Calculated properties

Ca2In2S5 [P-3m1, no. 164] by r2SCAN with spin–orbit coupling (remark: The undoped crystal's own electrons and holes change the coefficient by 10 μV/K or more up to 10¹⁸ per cm³ at 900 K, and the second set's often at heavier doping and lower temperature too. Those values hang on the gap, and on giving electrons and holes the same relaxation time. r2SCAN usually makes a gap too narrow. HSE06 gives these bands a gap of 1.64 eV) => undoped conductivity over relaxation time (600 K) 9.6e-05 ×10¹⁸ per Ω m s, undoped conductivity over relaxation time (900 K) 0.0060 ×10¹⁸ per Ω m s